non-crystalline In–Ga–Zn oxide with [In]:[Ga]:[Zn] = 3:2:1, Ga atom (bonded to 5 O at 1.83 to 2.22 Å) (the lower in coupling of 2 such), defect-free, melt-quenched sample 4 by HSE06 on r2SCAN geometries (remark: such values missed their lab check; a learned potential made the glass) → C_Q(⁷¹Ga) -24.7 MHz
solid Ba(C14H23)2(thf) (C14H23 has SMILES CC(C)c1cc(C(C)C)c(C(C)C)[cH-]1), molecular crystal, space group C2/c, 2 formula units per primitive cell, hypothetical packing copied from the Sr analogue by PBE0-D4//rev-vdW-DF2 (remark: the same calculation in rev-vdW-DF2 missed its lab check on differences between like compounds; melting and decomposition are ignored; this method overstates metal-organics' vapor pressures, on average over tenfold) → common logarithm of the equilibrium vapor pressure in Pa at 25 °C -5.9, common logarithm of the equilibrium vapor pressure in Pa at 200 °C 3.9, common logarithm of the equilibrium vapor pressure in Pa at 250 °C 5.5, common logarithm of the equilibrium vapor pressure in Pa at 300 °C 6.7, solid–vapour equilibrium temperature at 1 Torr 428 K
(101) surface of α-cristobalite SiO₂ with a single-silanol density of 4.9 nm⁻², O atom (in C3H9O4Si; bonded to O and Si) of the adsorbed product of the step O-SiHMe(OEt)* + O3 → O-SiH(OEt)(OOOMe)* (earlier: SiHMe(OEt)2 binds at O-H and loses OEt as EtOH), coverage = 0.61/nm2 by r2SCAN+rVV10 (remark: the product may have lower forms) → length of the O–O bond 1.49 Å, length of the O–Si bond 1.66 Å, Δz above the uppermost heavy atom of the adsorbate-free surface 2.1 Å
hexagonal lanthanum sesquioxide [P-3m1, #164], Co substitutional on La by hybrid DFT (HSE06) (remark: less sure for a partly filled d or f shell; r2SCAN misplaces the host's 4f levels; the host's gap may be too narrow; this method missed its lab check) → (1-/2-) double acceptor level above the valence band 4.17 eV, (1-/2-) double acceptor level below the conduction band 1.07 eV, (2-/3-) triple acceptor level above the valence band 4.86 eV, (2-/3-) triple acceptor level below the conduction band 0.37 eV
MoBr₄ on CH₃-precovered (6.5 nm⁻²) Si-terminated tetragonal MoSi₂(112), in-plane cell area 1.24 nm² by RPBE//rev-vdW-DF2 (remark: the same calculation in rev-vdW-DF2 missed its lab check on clean surfaces; the surface itself rearranges; the layer rearranges into a higher form than its reference, and a lower one may exist; an adsorbed state may be short-lived; it may split as it lands; the layer has a lower arrangement that the search missed; may include a further rebuilding of the surface; it binds differently on the clean surface) → ΔE_ads relative to the clean surface (positive = weaker adsorption) 2.08 eV
Cr-doped antipolar orthorhombic Pbca Hf₀.₅Zr₀.₅O₂ with 12.5% Cr on the cation sites and 3.12% charge-compensating O vacancies on the O sites, zero pressure, one Hf₁₄Zr₁₄Cr₄O₆₂ SQS by HSE06 on r2SCAN+rVV10 geometries (remark: not checked against measurements) → highest occupied level relative to that of the polar Pca2_1 phase, aligned at the anions 0.04 eV, lowest unoccupied level relative to that of the polar Pca21 phase, aligned at the anions 0.31 eV
ordered inverse spinel dizinc stannate [P4₁22, #91], As substitutional on O, at the 8d position surrounded by 3 Zn and 1 Sn atoms at 2.04 Å on average by DFT (r2SCAN) (remark: the spin is unsure) → no. of unpaired electrons for defect charge +3 0.0, no. of unpaired electrons for defect charge +2 1, local magnetic moment on the As atom in charge state +2, within its PAW sphere 0.35 μB
amorphous HfO₂ surface carrying 6.7 × 10¹⁴ OH/cm², band of the bend of OH bonded to two Hf (the highest in wavenumber of 4 such; one mode per cell) at the reacting site before the step O-H* + HfCl4 → O-HfCl3* + HCl, in-plane cell area of 1.2 nm² by DFT (PBEsol) (remark: not checked against measurements; one small patch, and a learned potential made the glass) → absolute IR intensity A per cell (E-field perpendicular to the surface) 9.8 km/mol
the reaction ZrI4(g) + 2 Si2H6(g) → ZrSi2(s) + 2 SiI2(g) + 6 H2(g) by rev-vdW-DF2 (remark: this method missed its lab check, putting depositions too far uphill) → reaction energy (electronic) 2.24 eV, Gibbs free energy change at 200 °C for gaseous reactants and products each at 1 bar -0.73 eV, Gibbs free energy change at 300 °C for gaseous reactants and products each at 1 bar -1.28 eV, Gibbs free energy change at 400 °C for gaseous reactants and products each at 1 bar -1.84 eV
amorphous gallium zinc oxide with an atomic Ga:Zn ratio of 1:5, O atom (bonded to 4 Zn; 3.82 Å from the defect) at interstitial H (charge +1; as a hydroxyl; nearest metals Zn at 2.3 Å, Zn at 2.5 Å, Zn at 2.5 Å, Zn at 2.6 Å and Zn at 2.7 Å) by HSE06 on r2SCAN geometries (remark: such values missed their lab check; a learned potential made the glass; the sign means little, as η is near 1) → oxygen-17 quadrupolar coupling C_Q -2.04 MHz
non-crystalline In–Ga–Zn oxide with [In]:[Ga]:[Zn] = 5:1:3, In atom (bonded to 5 O; 3.78 Å from the defect) at an O vacancy with one H 3.7 Å away (charge +1; as H on metal; the missing O was bonded to 3 In and 1 Zn; the metals nearest to the vacant site are Zn at 1.6 Å, In at 2.1 Å, In at 2.6 Å, Zn at 3.0 Å and In at 3.0 Å) by HSE06 on r2SCAN geometries (remark: such values missed their lab check, which had only other elements; a learned potential made the glass) → nuclear quadrupole interaction constant C_Q(¹¹⁵In) -231 MHz
O-vacancy defect with H and F added, near the a-HfO₂/a-SiO₂ heterointerface, z = 0.3 Å into amorphous HfO₂, with z = 0 at interface 1 by DFT (r2SCAN) (remark: one site in one model; the same calculation in HSE06 missed its lab check) → (+2/0) charge transition level above the VBM of amorphous HfO₂ 2.11 eV
wurtzite GaN [P63mc], interstitial Au, charge 0, spin 1/2, about C1 symmetry, nucleus: N with 4 Ga at 1.91 to 1.97 Å, 1.91 Å from the atom with the most spin by hybrid DFT (HSE06) → principal component of A(¹⁴N) with the smallest absolute value 27.0 MHz, ¹⁴N principal hyperfine coupling constant (middle by magnitude) 27.2 MHz, ¹⁴N HFC tensor principal value of greatest magnitude 40.1 MHz, core spin-polarisation contribution to the ¹⁴N Fermi contact term -3.81 MHz
solution-phase reaction HCl + Cd(OH)(TeH)(H₂O)₂ → CdCl(OH)(H₂O)₂ + TeH₂ (solvent: water), undissociated solutes at 1 mol L⁻¹ in pure water, no explicit solvent molecules by DLPNO-CCSD(T)/CBS//B3LYP-D4 plus ωB97M-V/SMD solvation (remark: checked against only a few measurements) → ΔG of reaction (25 °C) -12.7 kJ mol⁻¹
the reaction CH2C(C)CH2* → CH2C(C)CH* + H* on Al/Ru-terminated RuAl(110) by r2SCAN+rVV10//rev-vdW-DF2 (remark: the same calculation in rev-vdW-DF2 missed its lab check; the slab's lower magnetic state isn't used) → energy barrier for the surface reaction from the adsorbed initial state 0.65 eV
iridium [Fm-3m, #225], (111) cleavage through a layer of substitutional Se on Ir sites, 1 Se per 4 primitive in-plane unit cells (planar density 3.91 × 10¹⁴ cm⁻²), electrically neutral cell, cleaved between layers initially 2.22 Å apart, Se on the relaxed fracture surface by DFT (r2SCAN) → work function φ (of the face with Se) 5.10 eV